Simulation summary

| Crystal | Symmetry | Case | Method | Remark | Result | experiment |
|---|---|---|---|---|---|---|
| 6H-silicon carbide | P6_3mc | - | HSE | - | computed direct band gap 4.127 eV | SiC (cubic, F-43m): smallest direct gap = 6.0 eV (300 K) |
| MgScCu2 | Fm-3m | biaxially strained by +2% in the (111) plane | HSE | without LO-TO splitting | maximum zone-center phonon frequency (no LO-TO splitting) 267 cm^-1 | - |
| HfZnBi | I4/mmm | on the lattice of TiZnBi | r2SCAN+D3(BJ)+SOC | - | density of electronic states g(E) within roughly 0.2 eV on either side of the Fermi level 0.411 states/eV per atom | - |
| Mg2HgPb | Fm-3m | - | BLYP | without LO-TO splitting | maximum zone-center phonon frequency (no LO-TO splitting) 145 cm^-1 | - |
| palladium tetrafluoride | Fdd2 | - | r²SCAN | - | lowest optical phonon frequency at Γ (imaginary shown as negative) 64.14 cm^-1; average high-frequency dielectric constant 4.038; static refractive index n(0) averaged over directions 2.009 | - |
| MgNi2AsP | Fmm2 | - | HSE12 | - | volume per atom 14.0 A^3/atom | - |
| YNiGe | P63/mmc | - | PET-OMat-S (machine-learned potential) | - | elastic constant C44 56.45 GPa; Hill-averaged Poisson ratio 0.301; polycrystalline longitudinal sound velocity 4.808 km s⁻¹; S-wave velocity of the polycrystalline material 2.565 km s⁻¹; Debye temperature from elastic constants 323.8 K | - |
| SiSeH2 | Cm | in the SiSH2 lattice | rVV10 | - | avg. NN distance rNN 1.591 Å; avg. NN distance at the Se site (3 neighbors) 2.432 Å | - |
| alpha-PbO2-type tin dioxide | - | sheared by +1.8% between the [010] and [100] axes | r²SCAN | - | strain energy per atom 1.519 meV per atom; shearing stress (τ) 2.279 GPa | - |
| chalcopyrite CdSnSb2 | - | - | GGA-PBEsol | without LO-TO splitting | maximum zone-center phonon frequency (no LO-TO splitting) 178 cm^-1 | - |
| GaAl2N3 | Imm2 | - | SCAN+rVV10 | - | E_form -1.37 eV/atom | - |
| ordered Sn0.375Si0.125Ge0.5 | Pm | - | HSE | - | computed bandgap 0.00 eV | - |
| ZnGeO3 | Amm2 | +1.6% uniaxial strain along [010] | GGA-PBEsol | - | strain energy per atom 2.229 meV per atom; axial stress under uniaxial loading (tensile positive) 3.159 GPa | - |
| AuAg2Sn | P4/mmm | - | DFT-LDA | - | density of electronic states g(E) within roughly 0.2 eV on either side of the Fermi level 0.293 states/eV per atom; average band velocity magnitude at EF 11.29 10⁵ m/s | - |
| Al5N2PAs2 | R3m | under 4 GPa pressure | r²SCAN | without LO-TO splitting | maximum zone-center phonon frequency (no LO-TO splitting) 741 cm^-1 | - |
| Cs3KLi2P2 | Pm | +3.38% shear strain between [001] and [010] | r2SCAN+D4 | - | lowest optical phonon frequency at Γ (imaginary shown as negative) 38.83 cm^-1; average high-frequency dielectric constant 5.480; static refractive index n(0) averaged over directions 2.341 | - |
| Au2ZnSnSe3S | Cm | - | BEEF-vdW | - | volume per atom 26.8 A^3/atom | - |
| MgIn2Se4 | I-42m | - | GGA-PBEsol | - | volume per atom 27.7 A^3/atom | - |
| Y2FeZnC | P4/mmm | - | GGA-PBEsol | - | density of electronic states g(E) within roughly 0.4 eV on either side of the Fermi level 0.483 states/eV per atom | - |
| TaMoAs2 | Imm2 | biaxially strained by +2% in the (100) plane | AM05 | - | density of electronic states g(E) within roughly 0.2 eV on either side of the Fermi level 0.397 states/eV per atom; average band velocity magnitude at EF 4.301 10⁵ m/s | - |
| VPd3Cu2 | P4/mmm | - | PET-MAD-S 1.6 (machine-learned potential) | - | lowest optical phonon frequency at Γ (imaginary shown as negative) 84.02 cm^-1 | - |
| Au2HgGeTe4 | I-42m | - | vdW-DF | - | volume per atom 34.8 A^3/atom | - |
| TaNbAsN | Pc | - | r2SCAN+SOC | - | E_form -0.68 eV/atom | - |
| ZnZrIrNi | F-43m | - | r²SCAN | without LO-TO splitting | maximum zone-center phonon frequency (no LO-TO splitting) 218 cm^-1 | - |